Simulation summary

crystal	symmetry	theory	Δn (HSE06)	n_HSE06
La3Ti2Ge4N11	Pc	HSE06, on the structure from r²SCAN, of the electrons alone, at long wavelengths	0.031	2.375